crystal & system & method & remark & isotropic As-75 hyperfine coupling of the atom with the most spin (charge state -2) [MHz] \\
\hline
As-vacancy defect near the interface between HfO$_2$ and GaAs(110) & 0.9 Å into the GaAs from interface 1, the upper (110) face of GaAs against HfO2, at a site bonded to 3 Ga + 1 Hf & DFT-HSE06 & one site in one model; the defect moves or rebonds away from this site; this method missed its lab check & 146.2 \\